First-principles data

r2SCAN gives an O atom (bonded to 1 In, 1 Ga and 1 Zn; 3.82 Å from the defect) at interstitial H (charge +1; as a hydroxyl; nearest metals Ga at 2.4 Å, Zn at 2.7 Å, Zn at 2.9 Å, Zn at 2.9 Å and Ga at 3.1 Å) in low-density amorphous InGaZnO4 (5.24 g/cm³) (remark: such values missed their lab check; a learned potential made the glass) an electric quadrupole coupling constant C_Q of the O-17 nucleus of 5.47 MHz and an EFG tensor asymmetry of 0.47.